Calculated properties

2H-MoS2 (P63/mmc) with Cl on 6.25% of the S sites (2.3×10²¹ cm⁻³), bulk layered crystal, periodic array of neutral dopants, at the undoped r2SCAN+rVV10 lattice, site symmetry 3m, no spin-orbit coupling by LAK on r2SCAN+rVV10 geometries (remark: not checked against measurements; another form is close in energy, and other methods may prefer it; its carriers are neither clearly free nor bound) -> energy of the conduction valley at K relative to the band edge in the undoped host 0.039 eV
N-doped 2H-MoTe<sub>2</sub> (P63/mmc, 6.25% of Te sites substituted, 1.6×10²¹ cm⁻³), ordered uncharged dopants in a bulk layered crystal, r2SCAN+rVV10-optimized lattice of the undoped material, spin-orbit effects ignored by HSE06 on r2SCAN+rVV10 geometries (remark: not checked against measurements) -> energy of the conduction valley at K relative to the band edge in the undoped host 0.175 eV, valence-band maximum minus the K valence-valley energy, undoped host 0.054 eV
2H-MoS<sub>2</sub>:Br (P63/mmc, [Br] = 3.7×10²⁰ cm⁻³, 1% of S sites), layered bulk, q = 0 dopants in a periodic supercell, cell fixed at the host r2SCAN+rVV10 lattice, dopant site m, spin-orbit coupling not included by LAK on r2SCAN+rVV10 geometries (remark: not checked against measurements; another form is close in energy, and other methods may prefer it) -> energy of the conduction valley at K relative to the band edge in the undoped host 0.038 eV, doping-induced change in the energy of the K electron valley above the conduction band edge 0.025 eV
2H-MoTe2 (P63/mmc) with Se on 2.08% of the Te sites (5.4×10²⁰ cm⁻³), bulk layered crystal, periodic array of neutral dopants, at the undoped r2SCAN+rVV10 lattice, no spin-orbit coupling by HSE06 on r2SCAN+rVV10 geometries (remark: not checked against measurements) -> energy of the conduction valley at K relative to the band edge in the undoped host 0.176 eV, doping-induced change in the energy of the K electron valley above the conduction band edge -0.022 eV, valence-band maximum minus the K valence-valley energy, undoped host 0.052 eV, shift on doping of the K hole-valley depth below the valence band maximum 0.012 eV